hexagonal La2O3 (space group P-3m1), interstitial O, charge +1, spin 1/2, about Ci symmetry; DD-PBE0 on HSE06 geometries (remark: this charge is never the stable one); net spin magnetization summed over all La sites: 0.01 electrons; net spin magnetization summed over all O sites: 0.98 electrons
baddeleyite (ZrO2), La-for-Zr substitution, spin-1/2 center with charge 0 and roughly C1 symmetry; DD-PBE0 on HSE06 geometries (remark: a lower, rearranged state exists); net spin magnetization summed over all La sites: 0.02 electrons; net spin magnetization summed over all O sites: 1.01 electrons; net spin magnetization summed over all Zr sites: -0.03 electrons